First-principles data

1. Cu2 S4 Sn1 Zn1 in I4̄, tetragonal: r2SCAN+D4 computed least direct gap 0.51 eV